We ran r2SCAN on Y₆WO₁₂ (R3̄) (+1.2% strain applied along the [0001] axis) and found that its frequency of the lowest Γ-point optical mode (negative values denote imaginary frequencies) is 113.2 cm^-1.
When ScHfN (P6̄m2) is calculated with PBEsol, the frequency of the lowest Γ-point optical mode (negative values denote imaginary frequencies) is 45.24 cm^-1, the phonon-limited in-plane resistivity ρab at 300 K is 28.34 uOhm cm, the phonon-limited resistivity along the c axis at 300 K is 57.15 uOhm cm, the λep is 0.363 and the conduction-electron mean free path at 300 K is 10.47 nm.
When ordered HgS₀.₂₅Se₀.₇₅ (Cm) (in the Cd₄SSe₃ lattice) is calculated with MACE-MPA-0 (machine-learned potential), the frequency of the lowest Γ-point optical mode (negative values denote imaginary frequencies) is 16.85 cm^-1.
When BaCo₂B₂ (I4/mmm) is calculated with PBEsol, the frequency of the lowest Γ-point optical mode (negative values denote imaginary frequencies) is 97.29 cm^-1, the phonon-limited in-plane resistivity ρab at 300 K is 20.61 uOhm cm, the phonon-limited resistivity along the c axis at 300 K is 33.32 uOhm cm, the λep is 0.238 and the conduction-electron mean free path at 300 K is 9.513 nm.
When Al₃PAs₂ (P3m1) is calculated with LDA, the frequency of the lowest Γ-point optical mode (negative values denote imaginary frequencies) is 47.46 cm^-1.
We ran PBEsol on zinc-blende BeSe (F-43m) (+2.4% biaxial strain in the (111) plane, other dimensions held) and found that its frequency of the lowest Γ-point optical mode (negative values denote imaginary frequencies) is 473.2 cm^-1.
We ran PBEsol on Ni₆TaSb (Cmmm) (in the Ni₆BiSb lattice) and found that its frequency of the lowest Γ-point optical mode (negative values denote imaginary frequencies) is 83.48 cm^-1.
When Hf₈CN (Fm3̄m) (in the Ti₈CN lattice) is calculated with PBEsol, the frequency of the lowest Γ-point optical mode (negative values denote imaginary frequencies) is -31.99 cm^-1.